IrCo (I4₁/amd, #141) | DFT (r2SCAN) | absorptive part ε_2 of the interband dielectric function averaged from 800 to 2500 nm: 57
V₂Hf₂GeSi (P4mm, #99) | DFT (r2SCAN) | absorptive part ε_2 of the interband dielectric function averaged from 800 to 2500 nm: 33
Sc6CN2 (C2/m) | DFT (r2SCAN) | absorptive part ε_2 of the interband dielectric function averaged from 800 to 2500 nm: 16
MgHfAuZn (F-43m) | DFT (r2SCAN) | absorptive part ε_2 of the interband dielectric function averaged from 800 to 2500 nm: 25